DFT results

| crystal | space group | case | expt. | theory | remark | result |
|---|---|---|---|---|---|---|
| monoclinic ZrSn$_3$S$_8$ | C2/m, No. 12 | - | - | rev-vdW-DF2 | - | formation energy -0.78 eV atom⁻¹ |
| ordered MoS$_{1.5}$Te$_{0.5}$ | - | ultrathin sheet | - | HSE | - | ionization potential 5.86 eV |
| hexagonal Ni$_4$InSb | P$\bar{6}$m2, No. 187 | (11$\bar{2}$0) facet, 4.3 Å thick | - | LDA | - | work function 4.69 eV |
| trigonal Ta$_2$NbC$_3$ | P$\bar{3}$m1, No. 164 | neutral point defect Vac$_\text{C}$ (next to 6 Ta), vs. pure elements, 24 atoms/cell | - | GGA-PBEsol | - | defect formation energy 0.69 eV |
| hexagonal Ti$_3$Co$_3$Ge$_2$Si | P$\bar{6}$, No. 174 | - | - | GGA-PBEsol | - | a-axis length 6.032 Å; length of lattice vector c 3.726 Å; calculated density 6.985 g cm⁻³; avg. NN distance r$_{NN}$ 2.396 Å; mean nearest-neighbour (NN) distance of titanium for a coordination number of 15 2.830 Å |
| L12 Mg$_3$Sn | - | - | - | PET-OMAD-S (machine-learned potential) | - | formation energy -0.16 eV atom⁻¹ |
| InAs | - | - | longitudinal speed of sound = 4.35 km/s, transverse speed of sound = 2.35 km/s, Debye temperature = 251 K (zincblende, calorimetric, low-temperature limit) | GGA-PBE | doubtful | polycrystalline P-wave velocity 3.846 km s⁻¹; transverse wave speed c$_T$ in a polycrystalline solid 2.050 km s⁻¹; Θ$_D$ (elastic) 219.5 K |
| tetragonal ordered RbBr$_{0.5}$I$_{0.5}$ | P4/mmm, No. 123 | neutral point defect Vac$_\text{Rb}$ (next to 4 Br and 2 I), vs. pure elements, 32 atoms/cell | - | GGA-PBEsol | - | defect formation energy 4.57 eV |
| TiP-type HfAs | - | (11$\bar{2}$0) facet, 7.5 Å thick | - | MACE-MPA-0 (machine-learned potential) | - | surface energy γ 1.31 J m⁻² |
| Ti2MoAl | Fm-3m | (110) surface, 4.4 Å film | - | GGA-PBE | - | mean density of states in a window of roughly ±0.2 eV centred on E$_F$ 1.581 states/eV per atom |
| monoclinic PdTa$_2$S$_4$Se$_2$ | C2/m, No. 12 | ultrathin sheet, 2 layers thick | - | PBE+D3(BJ) | - | work function 5.49 eV |
| cubic FeMo | Pm$\bar{3}$m, No. 221 | - | - | GGA-PBEsol | - | magnetic moment 0.92 μB per atom |
| orthorhombic ordered Cd$_{0.4}$Hg$_{0.6}$Se$_{0.2}$Te$_{0.8}$ | Imm2, No. 44 | - | - | MACE-MPA-0 (machine-learned potential) | - | formation energy -0.31 eV atom⁻¹ |
| trigonal YScGaN$_3$ | P3m1, No. 156 | point defect Pb$_\text{Sc}$, site fraction 1/4 | - | GGA-PBEsol | - | a-axis length 3.264 Å; length of lattice vector c 7.775 Å; average of the 6 shortest interatomic distances from the doping site 2.375 Å; change in average atomic volume 3.229 % |
| AuBiTe4 | P2/m | (100) surface, 5.9 Å film | - | GGA-PBEsol | - | avg. NN distance r$_{NN}$ 2.826 Å; geometric slab thickness excluding atomic radii 3.450 Å; minimum nearest-neighbour distance 2.763 Å |
| orthorhombic SiC | Iba2, No. 45 | - | - | LDA | - | mixing energy relative to Si and C in the Ia$\bar{3}$ structure 3.673 meV per atom |
| HgZnS2 | P3m1 | (11-20) surface, 7.9 Å film | - | PBEsol+U | doubtful: it includes the strain energy of another functional's geometry | surface energy γ 0.25 J m⁻² |
| trigonal MoSeTe | P$\bar{3}$m1, No. 164 | ultrathin sheet, 2 layers thick | - | PBE+D3(BJ) | - | ionization potential 4.11 eV |
| trigonal ordered In$_{0.5}$Al$_{0.5}$As$_{0.5}$Sb$_{0.5}$ | P3m1, No. 156 | point defect Sn$_\text{In}$, site fraction 1/9 | - | GGA-PBEsol | - | a-axis length 4.341 Å; length of lattice vector c 7.078 Å; average of the 4 shortest interatomic distances from the doping site 2.737 Å; change in average atomic volume 0.500 % |
| rhombohedral TiSiC$_2$ | R3m, No. 160 | - | - | GGA-PBEsol | without LO-TO splitting | highest Γ-point phonon frequency 753 cm-1 |
| monoclinic SnPt$_2$Se$_6$ | C2/m, No. 12 | ultrathin sheet, 1-layer slab | - | PBE+D3(BJ) | - | conduction band minimum below the vacuum level 4.40 eV |
| trigonal ordered In$_{0.5}$Al$_{0.5}$N | P3m1, No. 156 | - | - | MACE-MPA-0 (machine-learned potential) | - | formation energy -0.60 eV atom⁻¹ |
| corundum-type In$_2$O$_3$ | - | (0001) facet, 7.4 Å thick | In2O3 (Ia-3): electron affinity = 4.5 eV | revPBE | - | conduction band minimum below the vacuum level 5.17 eV |
| Zn2SeTe | R3m | neutral Zn vacancy (next to 1 Se and 3 Te), 28-atom cell, from the pure elements | - | LDA | doubtful: it includes the strain energy of another functional's geometry | defect formation energy 2.38 eV |
| monoclinic ordered W$_{0.5}$Mo$_{0.5}$STe | Cm, No. 8 | ultrathin sheet, 1-layer slab | - | HSE06@PBE | - | theoretical direct gap E$_g$,dir 1.751 eV |
| monoclinic Li$_3$Cl$_2$Br | C2/m, No. 12 | point defect S$_\text{Br}$, site fraction 1/5 | - | GGA-PBEsol | doubtful: it relaxed to a cell whose proportions differ from the given one's by over 8% | theoretical widest gap in the density of states around E$_F$ 4.393 eV; theoretical energy gap between occupied and unoccupied states 0.663 eV |
| wurtzite AlSb | P63mc | - | AlSb (zincblende, F-43m): band gap = 1.6 eV (0 K) | HSE06@PBE | - | theoretical band gap E$_g$ 1.58 eV |
| NaBr | R-3m | neutral Na interstitial, under +1.5% of biaxial strain in the (111) plane, 32-atom cell, Br-rich | - | PET-OMat-S+D3(BJ) (machine-learned potential) | - | defect formation energy 4.72 eV |
| hexagonal MoP | - | - | - | GGA-PBEsol | - | mean density of states in a window of roughly ±0.2 eV centred on E$_F$ 0.392 states/eV per atom; Fermi velocity averaged over the Fermi surface 6.198 10⁵ m/s |
| rhombohedral Al$_2$O$_3$ | R$\bar{3}$, No. 148 | - | Al2O3 (α, R-3c): band gap = 8.8 eV (300 K) | GW (G0W0 from PBE) | - | theoretical band gap E$_g$ 8.32 eV |
| TaP | P-6m2 | - | - | GGA-PBE | doubtful: it includes the strain energy of another functional's geometry | formation energy -0.96 eV atom⁻¹ |
| monoclinic ordered GeAs$_{0.5}$P$_{0.5}$ | Cm, No. 8 | - | - | PBE+D3(BJ) | - | formation energy -0.02 eV atom⁻¹ |